Calculated properties

optB88-vdW gives a neutral Pd interstitial in PdHF6 (C2/m) (32-atom cell) a density of electronic states g(E) within roughly 0.4 eV on either side of the Fermi level of 0.410 states/eV per atom.

r²SCAN predicts that a neutral Sb vacancy defect in A15 Nb₃Sb (32-atom cell) has a density of electronic states g(E) within roughly 0.4 eV on either side of the Fermi level of 0.881 states/eV per atom.